- the gas-phase reaction MoOBr4 → MoOBr3 + Br: a collision-limit estimate on ωB97M-V//PBE0-D3(BJ) with Lindemann falloff (remark: not checked against measurements; unsure, as CCSD(T) disagrees) log10 of the upper limit to the rate constant in s⁻¹ at 300 °C in 100 Pa of N2 4.3
- Nb3S4 [P63/m], r2SCAN structure: r2SCAN + spin-orbit coupling + Boltzmann transport with a constant relaxation time (remark: the same calculation in r2SCAN missed its lab check on Hall coefficients for a constant mean free path; the mean Hall coefficient's sign depends on the scattering that is assumed; so anisotropic that a polycrystal's value can lie far from the mean) ordinary Hall effect (OHE) coefficient in a weak a-axis magnetic field at 295 K (negative for electrons) -9.56 ×10⁻¹⁰ m³/C, ordinary Hall resistivity per unit field ρ_H/B at 295 K for weak B along c (negative for electron-like conduction) 7.08 ×10⁻¹⁰ m³/C, ordinary Hall effect (OHE) coefficient averaged over orientations at 295 K (weak field, negative for electrons) -4.01 ×10⁻¹⁰ m³/C
- SiO2(0001) (α-quartz, 9.7 geminal SiOH/nm²), etch step (*O)SiF3 + PF5(g) → *OPF4 + SiF4(g) (PF5 breaking the last Si-O back bond; once the site has reacted with 1 HF), simulation cell of 1.44 nm²: HSE06-D3(BJ)//r2SCAN+rVV10 calculated thin-slab bandgap (before the etch step, surface states included) 7.45 eV, vacuum-aligned HOMO level of the starting slab -9.12 eV, slab LUMO energy vs. vacuum before the reaction step -1.67 eV
- gaseous B2(OH)4, name: tetrahydroxydiboron: ωB97M-V//ωB97X-D3(BJ) (remark: the ion is at best metastable) adiabatic ionisation potential (AIP) 9.52 eV
- a-In–Ga–Zn–O with cation ratio In:Ga:Zn = 1:1:4, O atom (bonded to 4 Zn at 1.94 to 2.00 Å), non-defective cell, melt-quench realization 1: r2SCAN (remark: such values missed their lab check; a learned potential made the glass) ¹⁷O QCC (C_Q) -1.72 MHz, η_Q 0.61
- AlN [P63mc], ordered alloy with Zn on 1 of 8 Al sites, wurtzite structure, neutral Al7ZnN8 cell of symmetry P3m1, in tension along [0001], other stresses relaxed: r2SCAN ε_trans (⊥ load, ⊥ [2-1-10]) at ε_axial = +1% -0.3 %, ε_trans (⊥ load, ⊥ [2-1-10]) at ε_axial = +2.5% -0.5 %, ε_trans (⊥ load, ⊥ [2-1-10]) at ε_axial = +5% -0.9 %, ε_trans (⊥ load, ⊥ [2-1-10]) at ε_axial = +7.5% -1.2 %, ε_trans (⊥ load, ⊥ [2-1-10]) at ε_axial = +10% -1.4 %, ε_trans (⊥ load, ⊥ [2-1-10]) at ε_axial = +12.5% -1.5 %
- gaseous RuH(CO)2, name: dicarbonylhydridoruthenium: binary-encounter-Bethe (BEB) theory on Hartree-Fock orbitals with an ωB97M-V threshold (remark: not checked against measurements; Hartree-Fock's electronic state may differ from DFT's) maximum total ionisation cross section by electron impact 11.5 Å², energy of the electron-impact ionisation cross-section maximum 84 eV
- cubic carbon [Fd-3m], complex formed by a substitutional Ge dopant and a H interstitial defect, in the q = +1 charge state: r2SCAN (remark: such values missed their lab check) initial-state C 1s core-level binding-energy shift relative to the perfect crystal (single atom 3.2 Å from the defect center, lower value of the 2 inequivalent sites at that distance) 0.66 eV, C 1s BE(defective) − BE(pristine), initial state only, single atom, higher-valued of 2 kinds of site at 3.2 Å from the defect centre 1.11 eV
- hydroxylated m-ZrO2(-111) with 4.5 bridging OH/nm², reaction [C4H10O3P]H* + MoO2Cl2 → [C4H10O3P]MoO2Cl* + HCl at a full inhibitor layer of butylphosphonic acid (bound by BuPO3H2 + OH* → PC4H10O3* + H2O; 4.5 per nm²), A = 1.33 nm² per cell: optB88-vdW//r2SCAN+rVV10 (remark: not checked against measurements; a chelated product may be lower; the reference layer relaxed to a lower form) energy of the adsorbed products relative to the separated reactants -0.39 eV
- TiN(100) (clean surface), reaction [C6H6N]* + Mo(C6H6)2 → [C6H6N]Mo(C6H6)* + C6H6 at a full inhibitor layer of aniline (bound by aniline → C6H6N* + ½ H2; 4.5 per nm²), less one molecule per cell,, 1.78 nm² surface unit cell, gas-phase pressure of 10 Pa: transition-state theory on r2SCAN+rVV10 (remark: not checked against measurements; an unconfirmed saddle; other bonds change too; with estimated vibrations) log10 A (s⁻¹), reaction from the adsorbed state, 250 °C 12.7, log10 of the rate constant from the adsorbed state in s⁻¹ at 250 °C -6.3
- pristine RuAl (110) facet, C atom (bonded to 3 F and C; one of 2 alike) of intact adsorbed hexafluoroacetylacetone (enol), adsorbate coverage of 1.00 per nm²: r2SCAN ΔSCF on r2SCAN+rVV10 geometries (remark: not checked against measurements) core-level C 1s binding-energy shift (relative to C bonded to 3 F and C in gaseous Hhfac, 1.32, 1.34, 1.35 and 1.54 Å from its heavy neighbours, after adding the adsorbate-free surface's work function) -2.47 eV, initial-state part of the C 1s shift (relative to C bonded to 3 F and C in gaseous Hhfac, 1.32, 1.34, 1.35 and 1.54 Å from its heavy neighbours, after adding the adsorbate-free surface's work function) -0.27 eV, final-state (screening) part of the C 1s shift (relative to C bonded to 3 F and C in gaseous Hhfac, 1.32, 1.34, 1.35 and 1.54 Å from its heavy neighbours, after adding the adsorbate-free surface's work function) -2.20 eV
- a Si dangling bond (backed by three C) near the interface of nitrided SiO2 on the polar faces of 4H-SiC, 0.7 Å into the 4H-SiC from interface 1, the Si face, (0001), of 4H-SiC against nitrided SiO2, total charge 0, reaction: Si• + HF → Si-F + H: RPBE (remark: one path at one site in one model; not checked against measurements) ΔE_TS vs. DB⁰ + HF(g) 1.36 eV, energy of the separated products relative to the separated reactants -0.15 eV
- BN [F-43m], C on N's site, charge 0, spin 1/2, about C3v symmetry, nucleus: B with 4 N at 1.56 to 1.58 Å, 4.03 Å from the atom with the most spin, mean of 3 alike: PBEsol on HSE06 geometries ¹¹B Fermi contact term A_iso 2.54 MHz, A_dip(¹¹B) (A∥ = A_iso + 2A_dip) 1.64 MHz, ¹¹B nuclear quadrupole coupling eQV_zz/h 0.22 MHz, spin-up minus spin-down electron count in the atom's Voronoi cell 0.011 electrons
- bare Ru(0001), reaction [C6H5N]H* + Hf(NEtMe)4 → [C6H5N]Hf(NEtMe)3* + HNEtMe (Hf(NEtMe)4 = tetrakis(ethylmethylamido)hafnium) at a full inhibitor layer of aniline (bound by aniline → C6H6N* + ½ H2; 1.9 per nm²), 1.57 nm² cell, gas at 10 Pa: transition-state theory on r2SCAN+rVV10 (remark: not checked against measurements; with estimated vibrations) base-10 logarithm of the product desorption rate constant in s⁻¹ at 250 °C 9.0, log10 of the probability of reaction per gas-surface collision at 250 °C -3.8
- GeF + O⁺ + 2e⁻ channel in the electron ionization of gas-phase GeOF: PBE0-D3(BJ)//ωB97X-D3(BJ) (remark: not checked against measurements) 0 K thermochemical limit for the reaction 17.81 eV
- dissociative attachment of a free electron to PHCl2 (gas phase, products PCl2⁻ and H): CCSD(T)//ωB97X-D3(BJ) (remark: not checked against measurements) 0 K thermochemical limit for the reaction 1.43 eV
- amorphous Si2N2O, reaction Si-N + NH3 → Si-NH2 + H-N of one molecule with one Si-N bond, mean over 3 typical bonds: r2SCAN+rVV10 (remark: barely checked against measurements; a learned potential made the glass; probably about 0.2 eV too low, to judge by coupled cluster on molecules; at some sites the attacked bond doesn't fully break; at some sites a higher saddle may lie on the way; at some sites it includes the molecule's move from another atom, where it may react more easily) E_TS − E(lowest state of the molecule beside the bond) 1.99 eV
- reaction Al(CH3CH(CH2)CH3)(Cp)* → Al(CH3CH(CH2)CH3)* + (Cp)* on Al-terminated Al3Ti(110): harmonic transition-state theory on r2SCAN+rVV10//rev-vdW-DF2 (remark: the same calculation in rev-vdW-DF2 missed its lab check on barriers; the saddle has no imaginary mode on a rigid slab) log10 of the rate constant of the forward reaction in s⁻¹ at 200 °C 9.8, log10 of the rate constant of the forward reaction in s⁻¹ at 300 °C 10.3, log10 of the rate constant of the forward reaction in s⁻¹ at 400 °C 10.6, log10 of the reverse reaction rate per site in s⁻¹ at unit coverages and 300 °C 9.0
- aqueous-phase Ge–H bond breaking by F⁻ attack on a GeH(GeH3)2–H cluster representing germanium, 4 additional explicit water molecules, 1 M etchant, direct pathway without adduct formation: LC-ωPBE-D3(BJ)/SMD//B3LYP-D4 (remark: this method missed its lab check) Gibbs free energy of association of the separated reactants into the reactant complex at 25 °C 30.4 kJ mol⁻¹, Gibbs free energy of activation for Ge–F bond formation, Ge–H bond cleavage and H transfer at 25 °C relative to the separated reactants 174.9 kJ mol⁻¹, Gibbs free energy of the product complex relative to the separated reactants at 25 °C 56.3 kJ mol⁻¹
- elementary step SiH4* + * → SiH3* + H* on Cu(111): rev-vdW-DF2 (remark: not checked against measurements) Δ_rE for separately adsorbed species -0.46 eV
- interstitial H near the interface of pseudomorphic Si0.75Ge0.25 on Si(001), 1.3 Å into the Si0.75Ge0.25 from interface 1, bonded to 2 Si at charge +1, bonded to 1 Si at charge -1: TASK (remark: one site in one model; its depth differs with its charge; the same calculation in HSE06 missed its lab check) E_t − E_v (+1/-1), Si0.75Ge0.25 0.41 eV
- antiparallel bilayer of WS2 in AbA AcA stacking, stacking listed bottom to top, anions in uppercase: r2SCAN+rVV10 (remark: not checked against measurements) ΔE_tot w.r.t. AbA BaB stacking 66.89 meV per unit cell, interlayer spacing d (between the facing atomic planes) 3.696 angstrom
- H atom transfer from adsorbed CH3C(CH2)NCHC to the Si-terminated CoSi2(111) surface, leaving CH3C(CH)NCHC*: r2SCAN+rVV10//rev-vdW-DF2 (remark: the same calculation in rev-vdW-DF2 missed its lab check) forward activation barrier from the adsorbed reactant 0.24 eV
- MoO2I2 + SiH3N(CH3)2 → MoO2(N(CH3)2)I + SiH3I metathesis in the gas phase: r2SCAN-D4//ωB97X-D3(BJ) (remark: not checked against measurements) activation enthalpy ΔH‡ at 298 K for the singlet pathway from isolated reactants 40.4 kJ mol⁻¹
- Pt2In3 [P-3m1], r2SCAN structure: PBEsol ballistic conductance per unit area across the (0001) plane 0.318 ×10¹⁵ S/m², ballistic conductance per unit area across the (10-10) plane 0.455 ×10¹⁵ S/m², ballistic conductance per unit area across the (11-20) plane 0.442 ×10¹⁵ S/m², ballistic conductance per unit area across the (10-11) plane 0.425 ×10¹⁵ S/m²
- surface reaction NH3(ads) + Br(ads) → NH2(ads) + HBr(ads) on Mo(110) bearing 6.2 preadsorbed Br per nm², in-plane cell area 1.12 nm²: rev-vdW-DF2 (remark: this method missed its lab check on clean surfaces' barriers; the barrier may be too high, as the path starts above the reactants' lowest state) E_act vs. separately adsorbed reactants 2.19 eV, reverse activation barrier from the separately adsorbed products 0.58 eV
- interstitial B in a stack of orthorhombic Hf0.5Zr0.5O2 between TiN(111) electrodes with 5.6 more O per nm², interface #1, 1.6 Å from the electrode's outermost atomic layer, 6.3×10¹³/cm²: LAK (remark: one site in one model; the defect moves or rebonds away from this site) number of electrons donated to the metal gate by the defect, Bader partitioning -0.28, Bader charge on B -1.15 e
- ZnInGaO4 [R3m], Sc on Ga's site, ordered model, neutral, 1e20 defects/cm³: PBEsol (partly with r2SCAN force constants) + T-matrix and Boltzmann transport (remark: the same calculation in r2SCAN missed its lab check; the real, disordered material conducts heat much less well) average defect scattering rate of 0.5 THz phonons from mass contrast alone 0.00077 ns⁻¹, average defect scattering rate of 1 THz phonons from mass contrast alone 0.012 ns⁻¹, average defect scattering rate of 1.5 THz phonons from mass contrast alone 0.061 ns⁻¹, average defect scattering rate of 2 THz phonons from mass contrast alone 0.18 ns⁻¹, average defect scattering rate of 3 THz phonons from mass contrast alone 0.41 ns⁻¹, average defect scattering rate of 4 THz phonons from mass contrast alone 2.1 ns⁻¹
- the aqueous cleavage of the Ti-O bond of TiF3-OTi(OH)3 (a cluster model of TiO2) by HCl, 3 further explicit waters, etchant at 1 mol/L, its parts already together, a path on which the metal first binds the new group: PBE0-D3(BJ)/SMD//B3LYP-D4 (remark: this method missed its lab check; includes the metal's uptake of water; the metal may hold too few waters; forms with a further bridge, which can be much lower, were left out) Gibbs free energy of the product complex relative to the separated reactants at 25 °C -4.5 kJ mol⁻¹
- GSF configuration at 50% of the 1/6[11-2] slip vector on (111) in a chemically disordered fcc Al0.833Zn0.167 alloy, solute atoms not allowed to segregate: r2SCAN (remark: rough) expansion normal to the fault plane 0.08 angstrom
- ferroelectric orthorhombic hafnium oxide, hafnium–oxygen divacancy, charge -1, spin 1/2, on the O site with 3 Hf at a mean 2.10 Å, about C1 symmetry, nucleus: Hf with 8 O at 2.05 to 2.71 Å, 2.71 Å from the atom with the most spin: r2SCAN on HSE06 geometries (remark: this charge is never the stable one; the electron may be partly the host's own) spin-up minus spin-down electron count in the atom's Voronoi cell -0.007 electrons
- the aqueous cleavage of the Ge-Si bond of Ge(SiH3)(OH)2-SiH3 (a cluster model of SiGe) by HF with acetic acid, 3 further explicit waters, etchant at 1 mol/L, its parts already together, associative path: PBE0-D3(BJ)/SMD//B3LYP-D4 (remark: this method missed its lab check; ωB97M-V's barriers for Ge and SiGe are far above those from measured etch rates) overall free-energy barrier ΔG‡ (25 °C, largest climb from the reactants or any earlier minimum) 139.8 kJ mol⁻¹, lg(k/s⁻¹) per bond from Eyring theory at 25 °C and c(preassociated etchant) = 1 mol/L -11.7